First-principles data

SevenNet-0 (machine-learned potential) run on ScYN2 [P3m1] finished: c44 = 85.26 GPa